Q: What does PET-OMat-S+D3(BJ) (machine-learned potential) give for ordered Mg$_{0.5}$Cd$_{0.5}$Se (R3m)?
A: The B$_{0}$ is 50 GPa.

Q: What does MACE-MPA-0 (machine-learned potential) give for Mg$_{3}$TaAu$_{4}$ (P4/mmm)?
A: The B$_{0}$ is 98 GPa.

Q: What does LDA give for ZnHfF6 (P-31c)?
A: The B$_{0}$ is 63 GPa.

Q: What does PBEsol give for ordered Mg$_{0.25}$Cd$_{0.75}$Po (P$\bar{4}$3m)?
A: The B$_{0}$ is 34 GPa.

Q: What does PET-OMat-S (machine-learned potential) give for Pu$_{2}$Rh$_{2}$In (P4/mbm)?
A: The B$_{0}$ is 98 GPa.

Task: estimate the PET-MAD-S 1.6 (machine-learned potential) result for Pt3AuSb8 (R-3).
Answer: B$_{0}$ 90 GPa

Q: What does PBEsol give for CaNiSi2 (R-3m)?
A: The B$_{0}$ is 91 GPa.

Task: estimate the MACE-MPA-0 (machine-learned potential) result for W2Ir3Ru3 (P-3m1) (on the lattice of Nb2Ir3Ru3).
Answer: B$_{0}$ 328 GPa

Q: What does PET-OMat-S (machine-learned potential) give for VMo$_{5}$ (Cmmm)?
A: The B$_{0}$ is 241 GPa.

Q: What does LDA give for cubic inverse perovskite Ca$_{3}$GeO?
A: The B$_{0}$ is 71 GPa.

Task: estimate the r2SCAN result for Sr$_{3}$Fe$_{2}$O$_{4}$Br$_{2}$ (I4/mmm) (same cell size and shape as Sr$_{3}$Fe$_{2}$O$_{4}$Cl$_{2}$).
Answer: B$_{0}$ 93 GPa

Q: What does PET-MAD-S 1.6 (machine-learned potential) give for MgSn$_{2}$Sb$_{2}$ (R$\bar{3}$m) (same cell size and shape as MgSn$_{2}$As$_{2}$)?
A: The B$_{0}$ is 90 GPa.

Q: What does SevenNet-l3i5 (machine-learned potential) give for In$_{4}$SiC$_{4}$ (P6$_{3}$mc)?
A: The B$_{0}$ is 118 GPa.

Task: estimate the LDA result for CdAl2Te4 (P-42m).
Answer: B$_{0}$ 37 GPa

Task: estimate the PET-OMat-S (machine-learned potential) result for TiCo$_{4}$Ge$_{3}$ (I4/mmm).
Answer: B$_{0}$ 158 GPa

Task: estimate the r2SCAN result for MgGeTeO$_{6}$ (P312).
Answer: B$_{0}$ 140 GPa

Task: estimate the PBEsol result for ScInPbCl$_{6}$ (P312).
Answer: B$_{0}$ 17 GPa

Q: What does PET-OMat-S (machine-learned potential) give for Nb$_{2}$CoRu$_{3}$ (Cmmm)?
A: The B$_{0}$ is 235 GPa.

Task: estimate the PET-OMat-S (machine-learned potential) result for ordered CuTe$_{0.25}$Se$_{0.25}$S$_{1.5}$ (P1).
Answer: B$_{0}$ 51 GPa

Task: estimate the Stillinger-Weber (force field) result for Cd$_{6}$S$_{2}$SeTe$_{3}$ (P3m1).
Answer: B$_{0}$ 48 GPa

Task: estimate the PET-MAD-S 1.6 (machine-learned potential) result for PdAuAl$_{2}$ (C2/m).
Answer: B$_{0}$ 108 GPa

Task: estimate the HSE06 result for RaSnH$_{6}$ (R$\bar{3}$).
Answer: B$_{0}$ 25 GPa

Task: estimate the r2SCAN result for Nb$_{3}$Ru$_{4}$Al (R$\bar{3}$m).
Answer: B$_{0}$ 247 GPa

Q: What does PET-OMat-S (machine-learned potential) give for Zr$_{3}$Co$_{4}$Ge$_{4}$ (Immm)?
A: The B$_{0}$ is 158 GPa.